First-principles data

According to PET-MAD-S 1.6 (machine-learned potential), In5GaN6 (space group P3m1, no. 156) has a formation energy of -0.18 eV per atom. At the DFT (PBEsol) level, TaNb3CN3 (space group P3m1, no. 156) shows a formation energy of -0.64 eV per atom.